When cubic Ba$_{2}$MgMoO$_{6}$ (No. 225) is calculated with r2SCAN, the density ρ is 6.14 g/cm³, the ΔE vs. competing phases is -38 meV atom⁻¹ and the cohesive energy per atom is 5.74 eV atom⁻¹.
When monoclinic CoGa$_{2}$Se$_{3}$ (No. 12) is calculated with r²SCAN+rVV10, the density ρ is 5.50 g/cm³, the ΔE vs. competing phases is 210 meV atom⁻¹, the cohesive energy per atom is 3.56 eV atom⁻¹ and the total density of states (TDOS) at E$_{F}$ is 0.37 per eV per atom.
When rhombohedral Al$_{3}$TiO$_{6}$ (No. 155) is calculated with r2SCAN, the density ρ is 4.15 g/cm³, the ΔE vs. competing phases is 64 meV atom⁻¹ and the cohesive energy per atom is 6.46 eV atom⁻¹.
When orthorhombic Mn$_{2}$IrAl (No. 59) is calculated with r2SCAN, the density ρ is 9.79 g/cm³, the ΔE vs. competing phases is 9 meV atom⁻¹, the cohesive energy per atom is 4.84 eV atom⁻¹ and the total density of states (TDOS) at E$_{F}$ is 0.49 per eV per atom.
When Cr6B (Cmcm) is calculated with r2SCAN, the density ρ is 6.45 g/cm³, the ΔE vs. competing phases is 125 meV atom⁻¹, the cohesive energy per atom is 3.87 eV atom⁻¹ and the total density of states (TDOS) at E$_{F}$ is 0.22 per eV per atom.
When tetragonal Co$_{2}$FeRuS$_{5}$ (No. 82) is calculated with r²SCAN+rVV10, the density ρ is 5.16 g/cm³, the ΔE vs. competing phases is 85 meV atom⁻¹, the cohesive energy per atom is 4.62 eV atom⁻¹ and the total density of states (TDOS) at E$_{F}$ is 0.26 per eV per atom.
We ran r²SCAN+rVV10 on monoclinic MnRh$_{3}$Sb$_{4}$ (No. 6) and found that its density ρ is 8.88 g/cm³, its ΔE vs. competing phases is 125 meV atom⁻¹, its cohesive energy per atom is 4.40 eV atom⁻¹ and its total density of states (TDOS) at E$_{F}$ is 0.42 per eV per atom.
When cubic Sc$_{8}$FeRu$_{3}$Cd$_{4}$ (No. 221) is calculated with r2SCAN, the density ρ is 6.48 g/cm³, the ΔE vs. competing phases is 64 meV atom⁻¹, the cohesive energy per atom is 4.15 eV atom⁻¹ and the total density of states (TDOS) at E$_{F}$ is 0.50 per eV per atom.
When LaCu3O6 (R3m) is calculated with r2SCAN, the density ρ is 5.43 g/cm³, the ΔE vs. competing phases is 119 meV atom⁻¹ and the cohesive energy per atom is 4.60 eV atom⁻¹.
When Mg2Al2Se5 (P-3m1) is calculated with r²SCAN+rVV10, the density ρ is 3.97 g/cm³, the ΔE vs. competing phases is 17 meV atom⁻¹ and the cohesive energy per atom is 3.94 eV atom⁻¹.
When rhombohedral ZnNi$_{2}$GeO$_{5}$ (No. 166) is calculated with r²SCAN+U, the density ρ is 6.19 g/cm³ and the ΔE vs. competing phases is 37 meV atom⁻¹.
When rhombohedral Mn$_{4}$Ga (No. 166) is calculated with r2SCAN, the density ρ is 6.60 g/cm³, the cohesive energy per atom is 3.28 eV atom⁻¹ and the total density of states (TDOS) at E$_{F}$ is 0.676 per eV per atom.
When monoclinic BiSb$_{2}$S$_{5}$ (No. 12) is calculated with r²SCAN+rVV10, the density ρ is 5.07 g/cm³, the ΔE vs. competing phases is 62 meV atom⁻¹ and the cohesive energy per atom is 3.22 eV atom⁻¹.
We ran r2SCAN on BeB9O13(OH)3 (P1) and found that its density ρ is 3.01 g/cm³, its ΔE vs. competing phases is 58 meV atom⁻¹ and its cohesive energy per atom is 6.16 eV atom⁻¹.
When monoclinic iron ditelluride (FeTe$_{2}$) (No. 12) is calculated with r²SCAN+rVV10, the density ρ is 7.02 g/cm³, the ΔE vs. competing phases is 68 meV atom⁻¹, the cohesive energy per atom is 3.35 eV atom⁻¹ and the total density of states (TDOS) at E$_{F}$ is 0.65 per eV per atom. In experiments on FeTe2 (Pnnm), the cohesive energy is 3.02 eV per atom (atomization enthalpy at 298 K, from formation enthalpy). In experiments on FeTe2 (marcasite, Pnnm), the density is 8.07 g/cm³ (from X-ray cell).
When rhombohedral PtIn$_{2}$Se$_{5}$ (No. 166) is calculated with r²SCAN+rVV10, the density ρ is 6.63 g/cm³, the ΔE vs. competing phases is 60 meV atom⁻¹, the cohesive energy per atom is 3.64 eV atom⁻¹ and the total density of states (TDOS) at E$_{F}$ is 0.20 per eV per atom.
When orthorhombic NaAgCuAuS$_{2}$ (No. 70) is calculated with r2SCAN, the density ρ is 6.39 g/cm³, the ΔE vs. competing phases is 23 meV atom⁻¹ and the cohesive energy per atom is 3.35 eV atom⁻¹.
We ran r²SCAN+rVV10 on Co2PdBi (I4/mmm) and found that its density ρ is 11.65 g/cm³, its ΔE vs. competing phases is 479 meV atom⁻¹, its cohesive energy per atom is 3.92 eV atom⁻¹ and its total density of states (TDOS) at E$_{F}$ is 0.59 per eV per atom.
We ran r²SCAN+rVV10 on LiZn3Sc2S6 (R3m) and found that its density ρ is 3.62 g/cm³, its cohesive energy per atom is 4.30 eV atom⁻¹ and its total density of states (TDOS) at E$_{F}$ is 0.136 per eV per atom.
We ran r2SCAN on tetragonal Sr$_{5}$Sn$_{2}$Ge (No. 140) and found that its density ρ is 4.40 g/cm³, its ΔE vs. competing phases is 69 meV atom⁻¹, its cohesive energy per atom is 3.10 eV atom⁻¹ and its total density of states (TDOS) at E$_{F}$ is 0.43 per eV per atom.
We ran r²SCAN+rVV10 on cubic Pb$_{3}$Se$_{4}$ (No. 221) and found that its density ρ is 7.55 g/cm³, its ΔE vs. competing phases is 273 meV atom⁻¹, its cohesive energy per atom is 3.17 eV atom⁻¹ and its total density of states (TDOS) at E$_{F}$ is 1.13 per eV per atom.
When In2O (P4/nmm) is calculated with r2SCAN, the density ρ is 6.45 g/cm³, the cohesive energy per atom is 3.56 eV atom⁻¹ and the total density of states (TDOS) at E$_{F}$ is 0.15 per eV per atom. In the lab, In2O (phase not stated) shows a density of 6.99 g/cm³.
We ran r²SCAN+U on CuMoO4 (Cmcm) and found that its density ρ is 4.84 g/cm³ and its ΔE vs. competing phases is 49 meV atom⁻¹.
We ran r²SCAN+U on triclinic Lu$_{2}$NiO$_{4}$ (No. 2) and found that its density ρ is 8.87 g/cm³.
We ran r2SCAN on monoclinic Cu$_{2}$RuO$_{3}$ (No. 12) and found that its density ρ is 6.72 g/cm³, its ΔE vs. competing phases is 85 meV atom⁻¹, its cohesive energy per atom is 4.54 eV atom⁻¹ and its total density of states (TDOS) at E$_{F}$ is 0.31 per eV per atom.
We ran r²SCAN+U on rhombohedral CuBO$_{3}$ (No. 167) and found that its density ρ is 4.78 g/cm³ and its ΔE vs. competing phases is 151 meV atom⁻¹.
We ran r2SCAN on rhombohedral Rb$_{3}$Ba$_{7}$Ni$_{5}$Ir$_{5}$O$_{30}$ (No. 160) and found that its density ρ is 7.29 g/cm³, its ΔE vs. competing phases is 25 meV atom⁻¹, its cohesive energy per atom is 4.90 eV atom⁻¹ and its total density of states (TDOS) at E$_{F}$ is 0.26 per eV per atom.
When tetragonal RuIrSn$_{6}$ (No. 85) is calculated with r2SCAN, the density ρ is 9.29 g/cm³, the ΔE vs. competing phases is 52 meV atom⁻¹, the cohesive energy per atom is 4.26 eV atom⁻¹ and the total density of states (TDOS) at E$_{F}$ is 0.34 per eV per atom.
We ran r2SCAN on Mn4Ni7Zn (P4mm) and found that its density ρ is 8.28 g/cm³, its ΔE vs. competing phases is 22 meV atom⁻¹, its cohesive energy per atom is 4.15 eV atom⁻¹ and its total density of states (TDOS) at E$_{F}$ is 0.30 per eV per atom.
We ran r2SCAN on orthorhombic potassium ferrite (KFeO$_{2}$) (No. 61) and found that its density ρ is 3.41 g/cm³, its ΔE vs. competing phases is -73 meV atom⁻¹ and its cohesive energy per atom is 4.61 eV atom⁻¹.
When In3B4 (R-3m) is calculated with r2SCAN, the density ρ is 5.69 g/cm³, the ΔE vs. competing phases is 244 meV atom⁻¹, the cohesive energy per atom is 4.32 eV atom⁻¹ and the total density of states (TDOS) at E$_{F}$ is 0.26 per eV per atom.
We ran r2SCAN on Al3B8 (Immm) and found that its density ρ is 2.83 g/cm³, its cohesive energy per atom is 5.48 eV atom⁻¹ and its total density of states (TDOS) at E$_{F}$ is 0.163 per eV per atom.